crystal  space group  system  functional  remark  result
SrLaTi2O6  I-42m  -  OFR2  -  electronic DOS in a window of about ±0.4 eV centered on the Fermi energy 0.295 states/eV per atom
RuCu3Al4  P4/mmm  -  rev-vdW-DF2  -  electronic DOS in a window of about ±0.4 eV centered on the Fermi energy 0.339 states/eV per atom
Pd7WAl16  P4/mmm  distant pair  HSE06 hybrid DFT  -  electronic DOS in a window of about ±0.4 eV centered on the Fermi energy 0.344 states/eV per atom
Hf4FeNiAs2  Pm  -  DFT-LDA  -  electronic DOS in a window of about ±0.4 eV centered on the Fermi energy 0.721 states/eV per atom
La2RuFeSi4  Amm2  neutral Fe_Si defect (site 2 of 4), 32-atom supercell  r2SCAN meta-GGA  doubtful  electronic DOS in a window of about ±0.4 eV centered on the Fermi energy 0.531 states/eV per atom; spin polarisation of the electronic states near the Fermi level -5.22 %; net spin magnetisation per cell 5.111 μ_B; largest atomic spin magnetic moment 2.658 μ_B
Ta3W3Si2Ge  P-62m  -  DFT (PBEsol)  -  electronic DOS in a window of about ±0.4 eV centered on the Fermi energy 0.377 states/eV per atom; enthalpy of mixing ΔH_mix from the P-62m end members TaWSi and TaWGe 47.94 meV atom⁻¹
Ag2In  I41/amd  -  r2SCAN meta-GGA  -  electronic DOS in a window of about ±0.4 eV centered on the Fermi energy 0.285 states/eV per atom
Ti8CO4  P-4m2  -  r2SCAN meta-GGA  -  electronic DOS in a window of about ±0.4 eV centered on the Fermi energy 0.629 states/eV per atom